First-principles data

Crystal, Case, Theory, Remark, Result
"hydroxylated monoclinic HfO2(-111), with 2.3 terminal OH and 2.3 bridging OH per nm²", "Hf atom (in C6H17HfN2O; bonded to 2 N and O, and to 2 O of the surface) of the adsorbed product of the step O-Hf(NEtMe)3* + H2O → O-Hf(NEtMe)2(OH)* + HNEtMe (earlier: Hf(NEtMe)4 binds at O-H and loses NEtMe as HNEtMe), coverage 0.76 per nm²", PBEsol ΔSCF on r2SCAN+rVV10 geometries, "its lab check passed, but had no case like this; the product may have lower forms; less sure for a transition metal in a compound", hafnium 4f7/2 core-electron binding energy shift (ΔCEBE) from the same level in the substrate -0.48 eV
elementary step MoHO₂F* + * → MoO₂F* + H* on Mo(110), -, non-spin-polarized r2SCAN+rVV10//rev-vdW-DF2, the same calculation in rev-vdW-DF2 missed its lab check; these minima needn't be the lowest, "Ea,fwd (from the adjacent pre-TS minimum) 0.189 eV; reverse activation barrier from the local minimum immediately after the transition state 0.334 eV"
H-covered Si(001)-2×1 with unrebonded SB steps, "reaction SiH4(g) + H* → SiH3* + H2(g) (exchange with a surface group; the molecule's Si atom gives one of its own H atoms to the leaving group, and takes the surface's) at a surface Si atom at a step's edge, 4.73 nm² surface cell", ωB97M-V//r2SCAN+rVV10 with a CCSD(T) cluster correction, not checked against measurements; a lower path may exist, Ea (relative to the adsorbed state) 2.54 eV; ETS relative to separated reactants 2.30 eV; backward barrier from the adsorbed products 2.35 eV; overall kinetic barrier for reaction and desorption (largest cumulative climb between any state and a later one) 2.54 eV
gas-phase dissociation SiMe(SH) → Si(SH) + CH3, -, B2GP-PLYP-D3(BJ)//ωB97X-D3(BJ), not checked against measurements, BDE(0 K) 3.00 eV
reaction Ru(dmbd)(CO)3(g) + 5/4 CH3OH(g) → Ru(s) + 5/4 dmbd(g) + 3/2 CO2(g) + 5/4 HCHO(g), "dmbd: 2,3-dimethylbutadiene", rev-vdW-DF2, "this method missed its lab check, putting depositions too far uphill", "E_elec(products) − E_elec(reactants) 0.48 eV; ΔrG at 200 °C, pi = 1 bar for every gas -0.68 eV; ΔrG at 300 °C, pi = 1 bar for every gas -0.90 eV; ΔrG at 400 °C, pi = 1 bar for every gas -1.11 eV"
loss of Br⁻ from SF₅Br on gas-phase electron attachment to leave neutral SF₅, -, r2SCAN-D4//ωB97X-D3(BJ), not checked against measurements, thermochemical reaction threshold ΔE(0 K) -1.55 eV
parallel-stacked 3-layer MoS₂ with an AbA BcB AbA sequence, "stacking listed bottom to top, anions in uppercase, symmetric dual-gate doping, electronic temperature 300 K, fixed atomic positions, step = top minus bottom vacuum potential, both extrapolated to the midplane between the outermost atoms", r2SCAN+rVV10, this method missed its lab check, electrostatic potential difference across the stack at an electron concentration of 3×10¹³ cm⁻² 0.0 mV
unimolecular decomposition MoO₂ClI⁻ → I + MoO₂Cl⁻ in vacuum, -, ωB97M-V//ωB97X-D3(BJ), "not checked against measurements; unsure, as CCSD(T) disagrees; a ground state's spin is unsure", dissociation energy at 0 K 3.02 eV